AuCd-type NbPt, (100) facet, 6.9 Å film; PET-OMat-S (machine-learned potential); E_surf: 1.95 J/m^2
orthorhombic RhPtPd2Ga2 (Pmc21, #26), (110) facet, 7.2 Å film; PET-MAD-S 1.6 (machine-learned potential); E_surf: 1.86 J/m^2
tetragonal MgMnGe (P4/nmm, #129), (100) facet, 7.7 Å film; GGA-PBEsol; E_surf: 1.52 J/m^2
tetragonal TiTaSi (P4/nmm, #129), (100) facet, 10.7 Å film; r2SCAN meta-GGA; E_surf: 2.50 J/m^2